DFT results

Formula & Case & Method & Remark & Result \\
\hline
the gas-phase silylation Ga(C2H5)3 + Si2H6 → Ga(C2H5)2(SiH3) + SiH3CH2CH3 & - & PBE0-D3(BJ)//ωB97X-D3(BJ) & not checked against measurements & enthalpy of activation at 298 K (singlet pathway, from separated reactants) 109.6 kJ/mol \\
gas-phase reaction S(NEtMe)2 → SH(NEtMe) + MeN=CHMe & - & ωB97M-V//PBE0-D3(BJ) & not checked against measurements & enthalpy of activation, ΔH‡, at T = 298 K for one step 383.1 kJ/mol; one-step activation free energy at 298 K and 1 bar 382 kJ/mol; one-step activation free energy at 500 K and 1 bar 381 kJ/mol; one-step activation free energy at 700 K and 1 bar 381 kJ/mol \\
gas-phase reaction MoOF4 + SiH3OH → Mo(OSiH3)(OH)F4 & second reactant: a molecular model of a lone silanol, in its smallest model; surface modeled: silica & ωB97M-V//ωB97X-D3(BJ) (ωB97X-V for some structures) & not checked against measurements & enthalpy of activation at 298 K (singlet pathway, from separated reactants) 90.9 kJ/mol \\
gas-phase reaction HfCp2Cl2 + H2O → HfCpCl2(OH) + CpH & - & ωB97M-V//PBE0-D3(BJ) & not checked against measurements; the barrier from the reactants' complex may be much higher & one-step enthalpic barrier at 298 K, measured from the isolated reactants 83.8 kJ/mol; one-step free-energy barrier at T = 298 K and p = 1 bar, measured from the isolated reactants 127 kJ/mol; one-step free-energy barrier at T = 500 K and p = 1 bar, measured from the isolated reactants 158 kJ/mol; one-step free-energy barrier at T = 700 K and p = 1 bar, measured from the isolated reactants 187 kJ/mol \\
gas-phase reaction MoH2Cp2 + Si(OH)(NH2)3 → MoH(OSi(NH2)3)Cp2 + H2 & second reactant: a molecular model of a silanol on nitride; surface modeled: silicon nitride & PBE0-D3(BJ)//ωB97X-D3(BJ) & not checked against measurements & enthalpy of activation at 298 K (singlet pathway, from separated reactants) 195.0 kJ/mol \\
gas-phase reaction In(OMe)3 → InH(OMe)2 + HCHO & - & r2SCAN-D4//PBE0-D3(BJ) & not checked against measurements & enthalpy of activation, ΔH‡, at T = 298 K for one step 119.6 kJ/mol \\
gas-phase protolysis MoO2Cl2 + HN(CH3)2 → MoO2(N(CH3)2)Cl + HCl & - & PBE0-D3(BJ)//ωB97X-D3(BJ) & the same calculation in ωB97M-V missed its lab check on activation energies & enthalpy of activation at 298 K (singlet pathway, from separated reactants) 27.8 kJ/mol \\
gas-phase reaction CH3CH(CH3)NH2 → CH3CHCH2 + NH3 & - & optB88-vdW//PBE0-D3(BJ) & the same calculation in ωB97M-V missed its lab check on main-group barriers & ΔH‡ at 298 K for one step 265.4 kJ/mol \\
the gas-phase reaction GeMe3(OtBu) → GeMe3(OH) + Me2C=CH2 & - & CCSD(T)//PBE0-D3(BJ) & not checked against measurements & enthalpy of activation, ΔH‡, at T = 298 K for one step 250.6 kJ/mol \\
gas-phase reaction Al(N(CH3)2)2(iPr-amd) → AlH(N(CH3)2)(iPr-amd) + CH3NCH2 & iPr-amd: N,N'-diisopropylacetamidinate & ωB97M-V//PBE0-D3(BJ) & this method missed its lab check on main-group barriers & ΔH‡ at 298 K for one step 216.9 kJ/mol \\
the gas-phase reaction ZnMe(OEt) → ZnHMe + MeCHO & - & ωB97M-V//PBE0-D3(BJ) & not checked against measurements & enthalpy of activation, ΔH‡, at T = 298 K for one step 141.8 kJ/mol; one-step activation free energy at 298 K and 1 bar 144 kJ/mol; one-step activation free energy at 500 K and 1 bar 144 kJ/mol; one-step activation free energy at 700 K and 1 bar 144 kJ/mol \\
the gas-phase reaction Mg(OtBu)2 + H2O → Mg(OH)(OtBu) + tBuOH & - & ωB97M-V//PBE0-D3(BJ) & not checked against measurements; the saddle lies below the separated products; the reactants first form a complex; the barrier from the reactants' complex may be much higher & one-step enthalpic barrier at 298 K, measured from the isolated reactants -81.2 kJ/mol; one-step free-energy barrier at T = 298 K and p = 1 bar, measured from the isolated reactants -40 kJ/mol; one-step free-energy barrier at T = 500 K and p = 1 bar, measured from the isolated reactants -10 kJ/mol; one-step free-energy barrier at T = 700 K and p = 1 bar, measured from the isolated reactants 18 kJ/mol \\
Al(CH$_{3}$)$_{2}$Cl + SiH$_{4}$ → Al(SiH$_{3}$)(CH$_{3}$)$_{2}$ + HCl (silylation, gas phase) & - & ωB97M-V//ωB97X-D3(BJ) & not checked against measurements; the saddle lies below the separated products & enthalpy of activation at 298 K (singlet pathway, from separated reactants) 173.4 kJ/mol \\
gas-phase reaction Al(CH2CHCH2)(N(CH3)2)2 → AlH(CH2CHCH2)(N(CH3)2) + CH3NCH2 & - & PBE0-D3(BJ) & the same calculation in ωB97M-V missed its lab check on main-group barriers; the saddle lies below the separated products & ΔH‡ at 298 K for one step 162.7 kJ/mol; Eyring activation entropy at 298 K and 1 bar (single step) -4 J/(mol K) \\
gas-phase reaction HfCpCl3 + cyclo[CH2SiH2CH2SiH2] → Hf(CH2SiH2CH2SiH2Cl)CpCl2 & second reactant: a molecular model of a carbosilane ring of two Si; surface modeled: a low-k organosilicate & ωB97M-V//ωB97X-D3(BJ) & not checked against measurements; another of the model's groups binds in the highest saddle, which may lie too low & enthalpy of activation at 298 K (singlet pathway, from separated reactants) 117.4 kJ/mol \\
gas-phase reaction Ta(NEtMe)5 + H2O → Ta(NEtMe)4(OH) + HNEtMe & - & ωB97M(2)//PBE0-D3(BJ) & not checked against measurements; the reactants first form a complex; the barrier from the reactants' complex may be much higher & one-step enthalpic barrier at 298 K, measured from the isolated reactants -7.2 kJ/mol \\